Simulation summary

Calculations on Cd4Hg2Se2TeS3 (space group C2, No. 5) with HSE06 yield a shortest bond length from Cd to its first coordination sphere of 2.561 angstrom and a longest Cd–X distance (X = first-shell neighbor) of 2.795 angstrom. With r2SCAN+rVV10, we obtain for Cd2MnI5Cl (space group Cm) a shortest bond length from Cd to its first coordination sphere of 2.759 angstrom and a longest Cd–X distance (X = first-shell neighbor) of 3.023 angstrom.